Calculated properties

Crystal	Symmetry	System	Method	Remark	⁶⁹Ga isotropic hyperfine coupling [MHz]	Axial hyperfine coupling constant b of ⁶⁹Ga (with A∥ = a + 2b) [MHz]
wurtzite GaN	#186	V_{Ga}-H_{i} complex, charge -1, spin 1/2, about C1 symmetry, nucleus: Ga with 4 N at 1.93 to 1.96 Å, 1.93 Å from the atom with the most spin	PBEsol on HSE06 geometries	the isotropic part lacks core polarization	-75.2	1.43
zinc-blende GaAs	#216	F_{As}, charge +1, spin 1/2, about Cs symmetry, nucleus: Ga with 3 As at 2.40 to 2.42 Å, 4.21 Å from the atom with the most spin	hybrid DFT (HSE06)	this charge is never the stable one; the isotropic part lacks core polarization	30.7	14.9
beta-Ga2O3	-	N_{O}, charge +2, spin 1/2, on the O site with 3 Ga at a mean 1.91 Å, about C1 symmetry, nucleus: Ga with 5 O at 1.92 to 2.09 Å and 1 N at 2.10 Å, 2.1 Å from the atom with the most spin	hybrid DFT (HSE06)	the isotropic part lacks core polarization	-54.8	1.90
InGaZnO4	P2/m	Hf on In's site next to a vacancy of Ga, Ga and Zn ordered in rows, charge -1, spin 1/2, on the In site with 6 O at a mean 2.19 Å, about C1 symmetry, nucleus: Ga with 5 O at 1.80 to 2.17 Å, 2.17 Å from the atom with the most spin	PBEsol on HSE06 geometries	the isotropic part lacks core polarization	-42.5	-0.94